At the DFT (PBEsol) level, InSc<sub>4</sub>AlN<sub>6</sub> in P3m1 (remark: doubtful) shows a ⟨ε<sub>∞</sub>⟩ of 10.20, a directionally averaged lattice thermal conductivity κ<sub>L</sub> at room temperature of 10.24 W m-1 K-1, a lattice contribution to the thermal conductivity normal to the c axis at room temperature of 11.76 W m-1 K-1, a κ<sub>L</sub> along the c axis at room temperature of 7.204 W m-1 K-1, an average lattice thermal conductivity of the isotopically pure crystal at room temperature of 10.25 W m-1 K-1 and a long-wavelength refractive index n<sub>∞</sub> averaged over polarisation directions of 3.193.
At the DFT (PBEsol) level, PbSrS<sub>2</sub> in P4/mmm (remark: doubtful) shows a ⟨ε<sub>∞</sub>⟩ of 10.81 and a long-wavelength refractive index n<sub>∞</sub> averaged over polarisation directions of 3.287.
At the r2SCAN+D3(BJ)-ATM level, HfRbCsCl<sub>6</sub> in F-43m shows a ⟨ε<sub>∞</sub>⟩ of 2.826, a long-wavelength refractive index n<sub>∞</sub> averaged over polarisation directions of 1.681 and a refractive index difference n<sub>e</sub> − n<sub>o</sub> of 0.000.
According to r2SCAN meta-GGA, TaRb<sub>3</sub>TeSePo<sub>2</sub> in Cm has a ⟨ε<sub>∞</sub>⟩ of 4.513 and a long-wavelength refractive index n<sub>∞</sub> averaged over polarisation directions of 2.124.
According to AK13, KGaGeSe2S2 in C2 has a ⟨ε<sub>∞</sub>⟩ of 4.315 and a long-wavelength refractive index n<sub>∞</sub> averaged over polarisation directions of 2.077.
At the DFT (PBEsol) level, Au<sub>2</sub>Rb<sub>4</sub>HCl in P2/m shows a ⟨ε<sub>∞</sub>⟩ of 3.444 and a long-wavelength refractive index n<sub>∞</sub> averaged over polarisation directions of 1.856.
At the DFT (PBEsol) level, Fr2Na2TeSe in Imma shows a ⟨ε<sub>∞</sub>⟩ of 4.717 and a long-wavelength refractive index n<sub>∞</sub> averaged over polarisation directions of 2.172.
According to DFT (PBEsol), Al5As2Sb3 in I-4m2 (remark: doubtful) has a ⟨ε<sub>∞</sub>⟩ of 11.21, a directionally averaged lattice thermal conductivity κ<sub>L</sub> at room temperature of 23.32 W m-1 K-1, a lattice contribution to the thermal conductivity normal to the c axis at room temperature of 27.06 W m-1 K-1, an average lattice thermal conductivity of the isotopically pure crystal at room temperature of 23.59 W m-1 K-1 and a long-wavelength refractive index n<sub>∞</sub> averaged over polarisation directions of 3.348.
At the r2SCAN+D3(BJ)-ATM level, Ga<sub>4</sub>CdP<sub>4</sub>S in R3m shows a ⟨ε<sub>∞</sub>⟩ of 8.624 and a long-wavelength refractive index n<sub>∞</sub> averaged over polarisation directions of 2.937.
According to r2SCAN meta-GGA, CaRbCsBrI<sub>3</sub> in Imm2 has a ⟨ε<sub>∞</sub>⟩ of 2.882 and a long-wavelength refractive index n<sub>∞</sub> averaged over polarisation directions of 1.698.
According to r2SCAN+D3(BJ)-ATM, Pt<sub>2</sub>Cs<sub>4</sub>S<sub>2</sub>TeSe in Cm (at 8 GPa) has a ⟨ε<sub>∞</sub>⟩ of 6.392 and a long-wavelength refractive index n<sub>∞</sub> averaged over polarisation directions of 2.528.
According to r2SCAN+D3(BJ)-ATM, Ga3BP4 in R3m (-1% uniaxial strain along [0001]) (remark: doubtful) has a ⟨ε<sub>∞</sub>⟩ of 9.561 and a long-wavelength refractive index n<sub>∞</sub> averaged over polarisation directions of 3.092.